Computed values

| formula | system | theory | remark | principal ²⁹Si hyperfine value (smallest in size) [MHz] | principal ²⁹Si hyperfine value (middle in size) [MHz] | principal ²⁹Si hyperfine value (largest in size) [MHz] |
|---|---|---|---|---|---|---|
| Si | Re_i, charge -1, spin 1, about Td symmetry, nucleus: Si with 4 Si at 2.36 Å, 6.08 Å from the atom with the most spin, mean of 24 alike | HSE06 | sensitive to the k-mesh; the isotropic part lacks core polarization | -3.95 | -4.00 | -4.82 |